{"formula": "Ba2CaS3", "sg": "P-3m1", "case": "electron transport", "xc": "r2SCAN + SOC", "Seebeck coefficient at 600 K (doping 1e+18 per cm³) [μV/K]": -594, "Seebeck coefficient at 600 K (doping 1e+19 per cm³) [μV/K]": -396, "Seebeck coefficient at 600 K (doping 1e+20 per cm³) [μV/K]": -206, "Seebeck coefficient at 600 K (doping 1e+21 per cm³) [μV/K]": -62}
{"formula": "Ga2CrMoO6", "sg": "C2/c", "xc": "r2SCAN+U", "mean on site force constant (Ga) [N/m]": 365, "mean on site force constant (Cr) [N/m]": 343, "mean on site force constant (Mo) [N/m]": 372, "mean on site force constant (O) [N/m]": 253}
{"formula": "Y2Si2O7", "sg": "P21/m", "case": "holes", "xc": "r2SCAN + SOC", "Seebeck coefficient at 600 K (doping 1e+18 per cm³) [μV/K]": 753, "Seebeck coefficient at 600 K (doping 1e+19 per cm³) [μV/K]": 555, "Seebeck coefficient at 600 K (doping 1e+20 per cm³) [μV/K]": 358, "Seebeck coefficient at 600 K (doping 1e+21 per cm³) [μV/K]": 174}
{"formula": "BaHgGeSe4", "sg": "Ama2", "xc": "r2SCAN+rVV10 and r2SCAN", "elastic constant (C44) [GPa]": 22.1, "elastic constant (C55) [GPa]": 11.2, "elastic constant (C66) [GPa]": 11.2}
{"formula": "bismuth(V) fluoride (BiF5)", "sg": "I4/m", "xc": "r2SCAN+rVV10", "mean linear thermal expansion (100 K) [ppm/K]": 36.0, "mean linear thermal expansion (200 K) [ppm/K]": 43.0, "mean linear thermal expansion (300 K) [ppm/K]": 45.0}
{"formula": "Pd8In2Se", "sg": "P4/mmm", "xc": "r²SCAN", "remark": "without LO-TO splitting", "top optical phonon [cm⁻¹]": 205}
{"formula": "dicalcium cuprate (Ca2CuO3)", "sg": "Immm", "xc": "r²SCAN", "vibrational free energy (50 K) [meV/atom]": 56, "vibrational free energy (100 K) [meV/atom]": 55, "vibrational free energy (200 K) [meV/atom]": 46, "vibrational free energy (298 K) [meV/atom]": 29, "vibrational free energy (600 K) [meV/atom]": -63, "vibrational free energy (1000 K) [meV/atom]": -241}
{"formula": "RbAg2FeV2O8", "sg": "P-3", "xc": "r2SCAN+U and HSE06", "static permittivity": 12.0}